Crystal; Space group; System; Method; Remark; Result
As on Al's site near the interface of Al2O3 on cation-terminated In0.5Ga0.5As(001); -; 3.2 Å into the amorphous Al2O3 from interface 1, the upper cation-terminated (001) face of In0.5Ga0.5As against Al2O3, at a site bonded to 4 O; HSE; one site in one model; "M_tot (spin) for charge state +1 1 μB; distance from the As atom to its nearest bonded neighbor, O, in the +1 charge state 1.711 angstrom; IAO atomic charge of As for the defect in charge state +1 1.65 e; largest local magnetic moment by Hirshfeld analysis, on O, charge state +1 0.31 μB"
hydroxylated (1̄11)-oriented monoclinic HfO₂ surface with 2.3 × 10¹⁴ terminal and 2.3 × 10¹⁴ bridging OH per cm²; -; gain peak (mostly the symmetric C-H stretch of CH2 bonded to two C) in the infrared difference spectrum (after less before, reacting groups only, field normal to the surface, 20 cm-1 line width) of the step O-H* + Ru(EtCp)(dmpd) → O-Ru(EtCp)* + Hdmpd (dmpd = 2,4-dimethylpentadienyl), 1.3 nm² per periodic cell; r²SCAN+rVV10; "not checked against measurements; the product may have lower forms"; integrated absorption intensity A gained per cell, as for one IR line of equal height 18 km/mol
α-aluminium oxide; R3̄c, No. 167; fluorine–carbon complex (F_{O}–C_{Al}), charge +3, C1 symmetry, local vibrational mode: the 2nd highest of 3; RPBE at r²SCAN's lattice; its lab check passed, but had no case like this; harmonic wavenumber 1366 cm-1
clean Pt(111); -; "C atom (bonded to H, 2 C and Hf; one of 5 alike) of intact adsorbed HfCp(NMe2)3, surface coverage 0.94 nm⁻²"; r²SCAN on r²SCAN+rVV10 geometries; -; "net Bader charge of the carbon atom in the ground state -0.17 e; peak-to-peak variation of the initial-state carbon 1s shift among like atoms 0.10 eV"
(0001)-oriented hexagonal La₂O₃ with a hydroxylated surface carrying 10.0 OH sites per nm²; -; "C atom (in C8H20N2OTa; bonded to N and 3 C) of the adsorbed product of the step O-Ta(NtBu)(NEt2)2* + H2O → O-Ta(NtBu)(NEt2)(OH)* + HNEt2 (earlier: Ta(NtBu)(NEt2)3 binds at O-H and loses NEt2 as HNEt2), surface coverage 0.83 nm⁻²"; HSE06 ΔSCF on r²SCAN+rVV10 geometries; "its lab check passed, but had no case like this; one of several forms of this termination; the surface is metastable, as it has a lower form; the product may have lower forms; a little less sure, as it converged slowly"; C 1s core-level binding energy (CLBE, from the surface's pre-adsorption vacuum level, aligned to one measured peak) 289.57 eV
the aqueous cleavage of the Si-Si bond of Si(OH)3-SiF3 (a cluster model of silicon) by water; -; 3 further explicit waters, in pure water, associative path; ωB97M-V/SMD//B3LYP-D4; this method missed its lab check; product-complex free energy at 25 °C, referenced to the free reactants -112.3 kJ/mol
aqueous [Ce(H2P2O7)(H2O)7]⁺; -; "capped square antiprismatic, doublet, ligand bound by 2 phosphoryl O, protonated at phosphoryl O ×2; ligand, in any protonation state: pyrophosphate"; B3LYP-D4/C-PCM with no outer waters; -; highest normal-mode frequency (harmonic) 3842 cm-1
H-decorated O vacancy near the interface of amorphous HfO₂ on amorphous Al₂O₃; -; z = 1.9 Å into amorphous HfO₂, with z = 0 at interface 1; HISS; "one site in one model; a metastable level in HSE06; the passivant doesn't stay bonded at the defect; a nearby site is lower; a lower state of another sort isn't counted; includes a wider rearrangement of the stack; its depth differs with its charge; the same calculation in HSE06 missed its lab check"; "+3/+2 CTL referenced to the VBM of amorphous HfO₂ 5.56 eV; +2/+1 CTL referenced to the VBM of amorphous HfO₂ 1.34 eV"
bare β-Ga2O3(010); -; "W atom (in F5W; bonded to 5 F, and to 2 O of the surface) of reacted WF6 (split into F5W (on Ga and O) and F (on Ga)), coverage 0.73 per nm²"; PBEsol ΔSCF on r²SCAN+rVV10 geometries; "not checked against measurements; the surface is metastable, as it has a lower form; other products may be lower; less sure, as electrons probably drifted into a level that the hole pulls down; less sure for a transition metal in a compound"; shift in W 4f7/2 core ionisation energy relative to tungsten attached to 6 F in WF₆ gas -2.85 eV
wurtzite gallium(III) nitride; P6₃mc, No. 186; boron–arsenic complex (B_{Ga}–As_{N}), q = +4, point group C1; HSE06 at r²SCAN's lattice; further local modes may be missing; average distance between the defect B atom and 2 neighboring N atoms 1.456 angstrom
clean Co(0001); -; C atom (bonded to 3 H and C) of intact adsorbed EtCOOH, surface coverage 1.19 nm⁻²; r²SCAN ΔSCF on r²SCAN+rVV10 geometries; "its lab check passed, but had no case like this; the hole is probably overscreened in this small cell"; BE(C 1s) relative to the Fermi edge with single-line experimental calibration 285.39 eV
Sb substituting for Si at the coincidence interface of tetragonal MoSi₂(110) with N-terminated WC-type TaN(0001); -; Γ = 1/0.71 atoms/nm², 4:9 interface supercell, twisted by 0.1°, TaN lattice strained 2.8% and 2.5%; GGA-PBEsol; "the same calculation in r2SCAN missed its lab check; an idealized interface, with no sites tried inside the TaN; the fracture surfaces are metastable"; Rice-Wang change in work of separation per solute atom, solute on the MoSi₂ fracture surface (negative if embrittling) -1.51 eV
ZrHF₃* → ZrF₃* + H* over the clean Al-terminated D023-ZrAl₃(110) surface; -; -; rev-vdW-DF2; this method missed its lab check; activation energy (Ea) relative to the adsorbed reactant state 0.74 eV
c-silicon; -; tellurium–bismuth complex (Te_{Si}–Bi_{Si}), minimum-energy configuration at every charge state; HSE; the pair may not be bound; "(+3/+1) defect level above the top of the valence band 0.09 eV; pressure derivative of the (+3/+1) level position above the valence-band maximum -8 meV/GPa; rate of change with pressure of EC − ET for the (+3/+1) level -10 meV/GPa"
nickel monosilicide; Pnma, No. 62; O trapped at a vacancy of Si, O coordinated by 1 Si and 3 Ni, vacancy formation energy included, O from H₂O releasing H₂, removed Si referenced to elemental Si; RPBE on rescaled r²SCAN geometries; not checked against measurements; "heat of solution without zero-point correction 3.35 eV; dissolution energy with r2SCAN zero-point correction 3.14 eV"
beta-Si3N4; P63/m; Pd on Si's site, charge 0, spin 1, about C1 symmetry, nucleus: Pd with 4 N at 1.88 to 2.05 Å, part of the defect and with the most spin; PBEsol on HSE06 geometries; the ground state is unsure; spin density integrated over the atom's Voronoi cell 0.759 electrons
V_Si near the HfSiO₄/Si(001) interface; -; site coordinated to 4 Si in the Si layer, 3.1 Å below its upper (001) interface with HfSiO₄ (interface 1); r²SCAN; "one site in one model; shallow levels aren't counted; includes a wider rearrangement of the stack; the defect moves or rebonds away from this site"; Fermi-level-independent charge state within the band gap of Si 0.00 e
Mo3Si; Pm-3n; Ca on Mo's site; PBEsol on r²SCAN geometries; not checked against measurements; Ca impurity formation energy, referenced to bulk Ca and bulk Mo 2.70 eV
4H-SiC(000-1), with one H on each top C atom; -; etch step (*Si)3CH + CH3(g) → (*Si)3C• + CH4(g) (CH3• taking H), 0.98 nm² cell; transition-state theory on rev-vdW-DF2//r²SCAN+rVV10; "r2SCAN+rVV10 missed its lab check on barriers; on the hexagonally stacked one of this polytype's two terraces; semilocal DFT tends to lower or remove radicals' barriers"; "common logarithm of the rate in s⁻¹ per empty site for crossing the barrier from the gas at 1 Torr and 25 °C 3.6; common logarithm of the rate in s⁻¹ per empty site for crossing the barrier from the gas at 1 Torr and 250 °C 3.7; common logarithm of the rate in s⁻¹ per empty site for crossing the barrier from the gas at 1 Torr and 600 °C 4.0; decadic logarithm of the barrier-crossing rate constant in s⁻¹ from the adsorbed state at 25 °C 9.1"
a Ga vacancy with added H near the interface of pseudomorphic Al0.25Ga0.75N on GaN(0001); -; 4.2 Å into the Al0.25Ga0.75N from interface 1, the Ga face, (0001), of GaN against Al0.25Ga0.75N; HSE; "one site in one model; a broken-symmetry spin state; this method missed its lab check"; thermodynamic charge-state transition energy (+1/0) from the valence band top of GaN 0.67 eV
the reaction AlCl3* → AlCl2* + Cl* on Al-terminated Ni2Al3(10-11); -; -; optB88-vdW//rev-vdW-DF2; the same calculation in rev-vdW-DF2 missed its lab check; "activation energy (Ea) relative to the adsorbed reactant state 0.49 eV; apparent activation energy relative to the gas-phase reactant -2.15 eV"
the aqueous equilibrium [MoO(OH)3(H2O)] + C3H4O4 ⇌ [MoO(C3H2O4)(OH)(H2O)2] + H2O; -; ligand, in any protonation state: malonate; ωB97M-V/SMD//B3LYP-D4 with no outer waters; not checked against measurements, and ωB97M-V/SMD's mean absolute error on binding constants is 9.3 log units; "log Keq at 25 °C 4.7; standard Gibbs free energy change for the reaction at 25 °C -26.9 kJ/mol"
AlMo₃; Pm3̄n, No. 223; ruthenium atom occupying an aluminum lattice site (Ru_{Al}); RPBE on r²SCAN geometries; not checked against measurements; Ru impurity formation energy, referenced to bulk Ru and bulk Al 1.53 eV
iridium; Fm3̄m, No. 225; cleavage through a sheet of Ta on Ir sites in the (111) plane, 3.91 Ta atoms/nm² (1 per 4 primitive surface cells), charge-neutral supercell, cleaved between atomic layers 2.22 Å apart; r²SCAN; -; unrelaxed W_sep at large separation 5.428 J/m2